At the HSE06 with independent particles, at 589 nm level, LaMgZnNbN4 (P31, No. 144) (wavelength: 589) shows a refractive index at 589 nm, if that lies below the direct gap, on HSE06's bands of 2.55 and a birefringence at 589 nm, if that lies below the direct gap, on HSE06's bands of 0.002.
At the HSE06 with independent particles, at 589 nm level, LiInTi2O6 (Pmc21, No. 26) (wavelength: 589) shows a refractive index at 589 nm, if that lies below the direct gap, on HSE06's bands of 2.20 and a birefringence at 589 nm, if that lies below the direct gap, on HSE06's bands of 0.050.
According to HSE06 with independent particles, at 589 nm, Mg2AsI6Br (P-1, No. 2) (wavelength: 589) has a refractive index at 589 nm, if that lies below the direct gap, on HSE06's bands of 2.36 and a birefringence at 589 nm, if that lies below the direct gap, on HSE06's bands of 0.206.